Computed values

Compound	Symmetry	Functional	Mean Bader charge (Ti) [e]	Mean Bader charge (Mn) [e]	Mean Bader charge (Co) [e]	Mean Bader charge (Ga) [e]
TiMnCoGa	Pmmm	DFT-r2SCAN	1.25	-0.13	-0.68	-0.44